{"formula": "zirconium germanate", "sg": "No. 119", "case": "(100) surface, 3.9 Å thick", "xc": "GGA-PBEsol", "electron affinity [eV]": 4.61}
{"formula": "RbAgHfTe3 (rubidium silver hafnium telluride)", "sg": "No. 11", "case": "(010) surface, 8.3 Å thick", "xc": "HSEsol", "electron affinity [eV]": 3.35}
{"formula": "calcium oxide", "case": "(001) surface slab, thickness ~14 Å, Mg replacing the outermost Ca atoms", "xc": "RPBE", "electron affinity [eV]": 2.38}
{"formula": "4H-Ge", "sg": "P63/mmc", "case": "(0001) surface, 13.2 Å film, hydrogen-capped", "xc": "GGA-PBEsol", "electron affinity [eV]": 4.12}
{"formula": "MgSSeZn", "sg": "No. 156", "case": "(11-20) surface, 10.0 Å thick", "xc": "GGA-PBEsol", "electron affinity [eV]": 3.56}
{"formula": "GaAlP2 (gallium aluminum phosphide)", "sg": "No. 160", "case": "(11-20) surface, 3.9 Å thick", "xc": "GGA-PBE", "electron affinity [eV]": 3.75}
{"formula": "CdI2-type platinum dioxide", "case": "atomically thin sheet, 4-layer-thick film", "xc": "PBE+D3(BJ)", "electron affinity [eV]": 5.50}
{"formula": "MoSeTe", "sg": "No. 164", "case": "atomically thin sheet, 1L nanosheet", "xc": "HSE06@PBE", "remark": "doubtful", "electron affinity [eV]": 3.78}